DFT results

According to r²SCAN, Sc3NbCo4 (No. 139) has an unscreened Drude plasma frequency ħω_p of 3.71 eV, a lowest bare plasma energy over all polarisations of 3.50 eV, an energy of the lowest-lying plasmon of 14.43 eV, a solar absorptivity of the opaque material of 48 %, a visible light transmission (VLT) through a 10 nm film of 20 % and a hyperbolic bandwidth of 0.00 eV.

At the r²SCAN level, RhTi6S12 (C2/m) shows an unscreened Drude plasma frequency ħω_p of 1.77 eV, a lowest bare plasma energy over all polarisations of 1.44 eV, an energy of the lowest-lying plasmon of 7.86 eV, a solar absorptivity of the opaque material of 60 %, a visible light transmission (VLT) through a 10 nm film of 41 % and a hyperbolic bandwidth of 0.00 eV.

According to r²SCAN, SrTa2Nb2O6 (P4/mmm) has an unscreened Drude plasma frequency ħω_p of 3.36 eV, a lowest bare plasma energy over all polarisations of 3.10 eV, an energy of the lowest-lying plasmon of 13.56 eV, a solar absorptivity of the opaque material of 61 %, a visible light transmission (VLT) through a 10 nm film of 35 % and a hyperbolic bandwidth of 0.00 eV.

At the r²SCAN level, NiAuZn6 (No. 12) shows an unscreened Drude plasma frequency ħω_p of 6.80 eV, a lowest bare plasma energy over all polarisations of 5.95 eV, an energy of the lowest-lying plasmon of 12.16 eV, a plasmonic FOM (−Re ε/Im ε) at 633 nm of 0.37, a solar absorptivity of the opaque material of 31 % and a visible light transmission (VLT) through a 10 nm film of 19 %.

At the r²SCAN+rVV10 level, BaAgBi3 (No. 31) shows an unscreened Drude plasma frequency ħω_p of 2.99 eV, a lowest bare plasma energy over all polarisations of 2.71 eV, an energy of the lowest-lying plasmon of 10.71 eV, a plasmonic FOM (−Re ε/Im ε) at 633 nm of 0.17, a solar absorptivity of the opaque material of 43 % and a visible light transmission (VLT) through a 10 nm film of 27 %.

At the r²SCAN level, HfZrCSe (No. 164) shows an unscreened Drude plasma frequency ħω_p of 3.07 eV, a lowest bare plasma energy over all polarisations of 2.38 eV, an energy of the lowest-lying plasmon of 19.93 eV, a plasmonic FOM (−Re ε/Im ε) at 633 nm of 0.15, a solar absorptivity of the opaque material of 49 % and a visible light transmission (VLT) through a 10 nm film of 42 %.

At the r²SCAN level, Ca3Au4Ga4 (No. 71) shows an unscreened Drude plasma frequency ħω_p of 5.11 eV, a lowest bare plasma energy over all polarisations of 3.73 eV, an energy of the lowest-lying plasmon of 11.56 eV, a plasmonic FOM (−Re ε/Im ε) at 633 nm of 1.3, a solar absorptivity of the opaque material of 28 % and a visible light transmission (VLT) through a 10 nm film of 43 %.

According to r²SCAN, ScZr5N4 (C2/m) has an unscreened Drude plasma frequency ħω_p of 3.19 eV, a lowest bare plasma energy over all polarisations of 2.14 eV, an energy of the lowest-lying plasmon of 14.30 eV, a solar absorptivity of the opaque material of 47 %, a visible light transmission (VLT) through a 10 nm film of 30 % and a hyperbolic bandwidth of 0.00 eV.